Simulation summary

Calculations on an isolated pair of neutral Ne and Zr atoms (lowest electronic state found, classical scattering by the repulsive part of the potential, by centre-of-mass energy) with scalar-relativistic r2SCAN (remark: not checked against measurements) yield a momentum-transfer cross section (at 100 eV) of 3.09 Å², a momentum-transfer cross section (at 300 eV) of 1.77 Å², a momentum-transfer cross section (at 1000 eV) of 0.896 Å² and a momentum-transfer cross section (at 3000 eV) of 0.407 Å².